First-principles data

| formula | system | functional | remark | result |
|---|---|---|---|---|
| H-transfer step from adsorbed CH$_3$CH$_2$CH$_2$CH to the Ni(111) surface, CH$_3$CH$_2$CH$_2$CH* → CH$_3$CH$_2$CH$_2$C* + H* | - | rev-vdW-DF2 | - | C-H separation at the saddle point for the dissociating bond 1.58 angstrom; magnitude of the TS imaginary frequency with the slab atoms held fixed 690 cm⁻¹; net Bader charge on the adsorbate in the activated complex -0.30 e; zero-point energy correction to the forward activation energy -0.10 eV |
| Si$_3$Ge:P (host space group P-4m2, [P] = 1.9×10²⁰ cm⁻³, 1.56% of Ge sites) | atomically ordered alloy, neutral dopants on a regular lattice, r2SCAN cell of the dopant-free crystal, SOC off | LAK on r2SCAN geometries | not checked against measurements | valence-band shift ΔE$_v$ relative to the undoped crystal, aligned at the host cores -0.011 eV; valence-band-edge spectral weight after doping 98 %; VBM weight on P 0.2 %; change in CBM energy due to doping, with the host atom cores as reference -0.035 eV; fraction of spectral weight preserved at the conduction band edge 98 %; projection of the CBM state onto P 1.9 % |